Simulation summary

r2SCAN+rVV10 run on hydroxylated monoclinic HfO2 (001) facet with 7.6 μ-OH groups per nm², F atom (bonded to Hf of the surface; accepting an H bond from O) of reacted XeF2 (split into Xe (with no bond to the surface) and 2 × F (on Hf)), coverage 0.95 per nm² (remark: other products may be lower) finished: adsorbate–surface F–Hf bond length = 2.02 Å, H···A hydrogen-bond length (accepted from O) = 1.96 Å, Δz above the uppermost heavy atom of the adsorbate-free surface = 0.4 Å
RPBE + transition-state theory with r2SCAN vibrations run on Al6Re (space group Cmcm), stoichiometric crystal (remark: the same calculation in r2SCAN missed its lab check on diffusion in compounds; a lower path may exist) finished: Ea of the formula-unit net-transport diffusivity (not tracer) at 300 °C, ∥ c = 4.33 eV, common logarithm of the c-axis net-transport diffusivity (not the tracer value) of whole formula units in cm²/s at 100 °C = -55.6, common logarithm of the c-axis net-transport diffusivity (not the tracer value) of whole formula units in cm²/s at 300 °C = -35.2, common logarithm of the c-axis net-transport diffusivity (not the tracer value) of whole formula units in cm²/s at 400 °C = -29.5
HSE06-D3(BJ)//r2SCAN+rVV10 run on hydroxylated monoclinic-phase ZrO2(-111) at 4.5 bridging OH per nm², reaction O-Zr(OMe)3* + H2O → O-Zr(OH)(OMe)2* + MeOH (co-reactant's ligand exchange; following O-H* + Zr(OMe)4 → O-Zr(OMe)3* + MeOH; the grafted Zr is bonded to two O of the surface), 1.33 nm² cell finished: calculated thin-slab band gap including surface states before the reaction = 5.54 eV, E_HOMO (slab, vs. vacuum, before reaction) = -6.83 eV, lowest unoccupied orbital energy of the unreacted slab on the vacuum scale = -1.29 eV, calculated gap between the highest occupied and lowest unoccupied levels of the thin slab at the transition state (surface states included) = 5.54 eV, calculated E_LUMO − E_HOMO of the thin slab after the step (surface states counted, any volatile product removed) = 5.54 eV, highest occupied level of the slab relative to the vacuum level after the reaction and removal of any gaseous product = -6.84 eV
rev-vdW-DF2 run on reaction WH2Cp2* + O* → WH2(Cp)* + cyclo[CH(O)CHCHCHCH]* on W(110) (remark: this method missed its lab check; an adsorbate's ring lies on the surface, and has nearly left its metal; the saddle is only one stage's, and another may be higher; a lower path, on which other bonds change too, may exist; DFT didn't follow the whole path) finished: Ea relative to separately adsorbed reactants = 2.24 eV
binary-encounter-Bethe (BEB) theory on G0W0 levels//ωB97X-D3(BJ) run on gaseous PMe2(SiMe3), name: dimethyl(trimethylsilyl)phosphine (remark: not checked against measurements) finished: Maxwell-averaged electron ionisation rate coefficient ⟨σv⟩ at Te = 2 eV = 8.8e-16 m³/s, Maxwell-averaged electron ionisation rate coefficient ⟨σv⟩ at Te = 3 eV = 6.2e-15 m³/s, Maxwell-averaged electron ionisation rate coefficient ⟨σv⟩ at Te = 5 eV = 3.7e-14 m³/s, Maxwell-averaged electron ionisation rate coefficient ⟨σv⟩ at Te = 10 eV = 1.8e-13 m³/s
RPBE//rev-vdW-DF2 run on reaction HCOOH* → HCO* + OH* on Ir(111) precovered with 2.5 Me-amd per nm², 1.61 nm² cell, Me-amd: N,N'-dimethylacetamidinate (remark: not checked against measurements) finished: reaction energy for separately adsorbed reactants and products = 0.57 eV
HSE06 (partly with r2SCAN force constants) + T-matrix run on wurtzite BeO (space group P63mc), Zn on Be's site, neutral (remark: not checked against measurements) finished: lowest resonant phonon-scattering frequency, sharp or broad, from the scattering phase shifts = 4.8 THz
r2SCAN+rVV10 run on rhenium cluster (n = 4) on a monolayer MoS2 support, lowest flat-lying form finished: shortest Re-Re distance in the cluster = 2.26 Å, closest contact with a surface S atom = 2.18 Å, Bader net charge on the supported cluster (positive = electron-deficient) = 1.38 e, net spin magnetization of the cluster by Hirshfeld partitioning = 1.5 Bohr magnetons, adhesion energy relative to the free cluster frozen in its supported geometry (positive = bound) = 5.21 eV